First-principles data

With GGA-PBEsol, we obtain for a neutral Ga-on-In antisite (GaIn) (site 2 of 2) in indium gallium aluminum antimonide (InGaAlSb₃) (#1) (supercell of 24 atoms) a mean radial displacement of the defect's first coordination shell (positive outward) of -0.121 Å and a maximum host-atom displacement of 0.134 Å.
With rev-vdW-DF2, we obtain for a neutral Sb-on-Bi antisite (SbBi) in GeBi₂Sb₂Te₇ (#164) (supercell of 36 atoms) a mean radial displacement of the defect's first coordination shell (positive outward) of -0.047 Å and a maximum host-atom displacement of 0.063 Å.
Calculations on a neutral Ge vacancy (site 2 of 2) in Ge2SiN4 (Cc) (28-atom cell) with GGA-PBEsol yield a mean radial displacement of the defect's first coordination shell (positive outward) of 0.059 Å and a maximum host-atom displacement of 0.166 Å.
Calculations on a neutral vacancy on the Si sublattice (VSi) (next to 2 Mo, 5 Si and 3 W) in tungsten molybdenum silicide (WMo₂Si₆) (#21) (supercell of 36 atoms) with GGA-PBEsol yield a mean radial displacement of the defect's first coordination shell (positive outward) of -0.059 Å and a maximum host-atom displacement of 0.183 Å.
With GGA-PBEsol, we obtain for a neutral B-on-Al antisite (BAl) in BAlP₂ (#160) (supercell of 28 atoms) a mean radial displacement of the defect's first coordination shell (positive outward) of -0.260 Å and a maximum host-atom displacement of 0.289 Å.
Calculations on a neutral vacancy on the N sublattice (VN) (next to 5 Cr and 1 Zr) in zirconium chromium nitride (ZrCr₂N₃) (#69) (supercell of 24 atoms) with GGA-PBEsol yield a mean radial displacement of the defect's first coordination shell (positive outward) of 0.059 Å and a maximum host-atom displacement of 0.079 Å.
With PBE+D3(BJ), we obtain for a neutral Se-on-Bi antisite (SeBi) (next to 6 Se) in laitakarite (Bi₄Se₃) (supercell of 28 atoms) a mean radial displacement of the defect's first coordination shell (positive outward) of -0.010 Å and a maximum host-atom displacement of 0.369 Å.
Calculations on a neutral vacancy on the P sublattice (VP) in calcium palladium phosphide (CaPd₂P₂) (#139) (supercell of 25 atoms) with r2SCAN meta-GGA yield a mean radial displacement of the defect's first coordination shell (positive outward) of 0.124 Å and a maximum host-atom displacement of 0.170 Å.
Calculations on a neutral vacancy on the Bi sublattice (VBi) (next to 3 Mg and 1 Sn) in intermetallic MgSnBi₂ (#160) (supercell of 28 atoms) with GGA-PBE yield a mean radial displacement of the defect's first coordination shell (positive outward) of -0.415 Å and a maximum host-atom displacement of 0.599 Å.
With GGA-PBE, we obtain for a neutral vacancy on the Al sublattice (VAl) (site 1 of 2) in defect chalcopyrite CdAl₂Te₄ (#82) (supercell of 35 atoms) a mean radial displacement of the defect's first coordination shell (positive outward) of -0.496 Å and a maximum host-atom displacement of 0.919 Å.
With GGA-PBEsol, we obtain for a neutral vacancy on the Ga sublattice (VGa) in ordered Ga₀.₅Al₀.₅P₀.₂₅As₀.₇₅ (#115) (biaxially strained by +0.5% in the (001) plane (ordered-cell indices), supercell of 32 atoms) a mean radial displacement of the defect's first coordination shell (positive outward) of -0.242 Å and a maximum host-atom displacement of 0.267 Å.
Calculations on a neutral Si vacancy (site 4 of 7) in VW4Ge3Si7 (Cm) (30-atom cell) with GGA-PBEsol yield a mean radial displacement of the defect's first coordination shell (positive outward) of -0.013 Å and a maximum host-atom displacement of 0.137 Å.
With GGA-PBEsol, we obtain for a neutral vacancy on the P sublattice (VP) in ordered Al₀.₂₅Ga₀.₇₅P₀.₂₅As₀.₅Sb₀.₂₅ (#1) (supercell of 32 atoms) a mean radial displacement of the defect's first coordination shell (positive outward) of -0.212 Å and a maximum host-atom displacement of 0.930 Å.
Calculations on a neutral vacancy on the Li sublattice (VLi) (next to 1 Br and 5 Cl) in ordered LiCl₀.₇₅Br₀.₂₅ (#12) (biaxially strained by +3% in the (001) plane ({311} in cubic notation), cell of 32 atoms) with GGA-PBEsol yield a mean radial displacement of the defect's first coordination shell (positive outward) of 0.088 Å and a maximum host-atom displacement of 0.190 Å.
Calculations on a neutral Zn-on-In antisite (ZnIn) (site 1 of 2) in defect chalcopyrite zinc indium selenide (supercell of 35 atoms) with GGA-PBEsol yield a mean radial displacement of the defect's first coordination shell (positive outward) of -0.142 Å and a maximum host-atom displacement of 0.145 Å.
With GGA-PBE, we obtain for a neutral vacancy on the Nb sublattice (VNb) in Cu₃NbSe₃S (#160) (supercell of 32 atoms) a mean radial displacement of the defect's first coordination shell (positive outward) of -0.143 Å and a maximum host-atom displacement of 0.176 Å.